Simulation summary

HSE06 predicts that CrBrI2 [#40] (remark: not the ground state) has a calculated band gap of 1.63 eV. rev-vdW-DF2 gives Al2Ta2O2BrCl7 [#1] a calculated band gap of 0.00 eV. LAK predicts that K2TaBr6 [Fm-3m] has a calculated band gap of 0.00 eV. SCAN0 gives Zr2Y2S7 [#12] a calculated band gap of 3.47 eV.